DFT results

Crystal  Space group  System  Method  Remark  Result
CuBaSb(11-20) surface  #194  6.8 Å thick film  r2SCAN meta-GGA  -  computed E_gap 0.67 eV
IrTa(001) surface  #51  14.4 Å thick film  r²SCAN+SOC  -  electronic density of states near the Fermi level (within about 0.4 eV) 0.788 states/eV per atom
HfSi2  C2/c  Gd substituting for Hf, 1 in 10  r2SCAN meta-GGA  -  electronic density of states near the Fermi level (within about 0.4 eV) 0.213 states/eV per atom; DOS spin polarization near E_F -1.81 %; net μ_spin per cell 7.024 μ_B; maximum spin magnetic moment on a single atom 7.065 μ_B
NiVBaAs2(100) surface  #119  4.0 Å thick film  DFT (PBEsol)  -  maximum spin magnetic moment on a single atom 1.055 μ_B
Tm2Au2In  P4/mbm  -  HSEsol  -  computed E_gap 0.00 eV
Ag5Pd2  #15  -  r²SCAN+SOC  doubtful: it includes the strain energy of another functional's geometry  E_f -0.06 eV atom⁻¹
Ni3CN  #63  -  r2SCAN meta-GGA  -  reflectivity at 589 nm 61.53 %; real part of the complex refractive index at 589 nm 3.443; 589 nm extinction coefficient 4.007; real part of the complex refractive index at 193 nm 1.723; 193 nm extinction coefficient 1.576
Bi3TlCs4  #25  neutral thallium-on-bismuth antisite (site 2 of 3), 32-atom supercell  r2SCAN meta-GGA  -  average displacement of first-nearest-neighbor atoms away from the defect site 0.003 Å; max. displacement of host atoms 0.191 Å
GaZnBa  #187  -  MN15-L  -  electronic density of states near the Fermi level (within about 0.4 eV) 0.880 states/eV per atom
MnCoNi2  I4/mmm  (100) surface, 5.2 Å film  DFT (PBEsol)  -  magnetic moment 1.57 μ_B/atom
ThCsS2F(010) surface  #11  10.4 Å thick film  HSEsol  -  computed E_gap 2.83 eV
CuCo4  #166  -  PBEsol+DMFT  -  long-time d-shell moment in the paramagnet (maximum over sites) 0.711 μ_B; largest instantaneous d-shell magnetic moment 1.587 μ_B; effective mass enhancement 2.071
MgBa2SeO6(110) surface  #225  5.6 Å thick film  SOGGA  -  EA 3.64 eV
BaVF6  R-3m  (11-20) surface, 7.4 Å film  r²SCAN+rVV10  -  maximum spin magnetic moment on a single atom 0.819 μ_B
Fe3O4  #63  arsenic atom occupying an oxygen lattice site (site 2 of 3), 1-in-24 replacement  DFT (PBEsol)  doubtful: the cells may differ in a second way, such as a distortion that only some of them made, so their differences needn't come from the stated change  electronic density of states near the Fermi level (within about 0.4 eV) 0.602 states/eV per atom; DOS spin polarization near E_F 3.41 %; net μ_spin per cell 1.444 μ_B
Pd2Ti3  #123  -  r²SCAN+rVV10  doubtful: it includes the strain energy of another functional's geometry  E_f -0.45 eV atom⁻¹
Mg2ZrTiO6  R3  -  r2SCAN meta-GGA  -  strong optical absorption onset E_onset at 10 μm⁻¹ 4.221 eV; reflectivity at 589 nm 13.93 %; real part of the complex refractive index at 589 nm 2.191; 589 nm extinction coefficient 0.000; real part of the complex refractive index at 193 nm 2.285; 193 nm extinction coefficient 1.087
SrCdAsI  R-3m  sheet, 2 layers  HSE12  -  VBM depth below vacuum 6.07 eV
WC-type MoC  -  -  rev-vdW-DF2  -  electronic density of states near the Fermi level (within about 0.4 eV) 0.233 states/eV per atom
MgCu5  P6/mmm  Mn substituting for Mg, 1 in 6  AM05  -  electronic density of states near the Fermi level (within about 0.4 eV) 0.346 states/eV per atom; DOS spin polarization near E_F -8.27 %; net μ_spin per cell 4.329 μ_B; maximum spin magnetic moment on a single atom 4.182 μ_B
Pd5PtY2  #55  neutral platinum-on-yttrium antisite, 32-atom host supercell, chemical potentials taken from the elemental phases  DFT-LDA  doubtful: it includes the strain energy of another functional's geometry  ΔE_f 4.12 eV
Ag3CuP4Se4  #6  -  DFT (PBEsol)  -  volume 21.3 Å³ per atom
ordered Sc2Te1.75Se1.25  #6  -  MGGAC  -  computed E_gap 0.56 eV
ZnTiZr4(110) surface  #123  6.5 Å thick film  MACE-MPA-0 (machine-learned potential)  -  surface energy σ 1.44 J/m²